Computed values

hydroxylated α-Al2O3(0001), with 15.3 bridging OH per nm², Al atom (in CH3Al; bonded to C, and to 3 O of the surface) of the adsorbed product of the step O-H* + O-AlMe2* → (O)2AlMe* + CH4 (earlier: AlMe3 monomer binds at O-H and loses Me as CH4), coverage 0.73 per nm²; HSE06 ΔSCF on r²SCAN+rVV10 geometries (remark: its lab check passed, but had no case like this; the product may have lower forms); Al 2p3/2 binding energy shift relative to the substrate peak -0.09 eV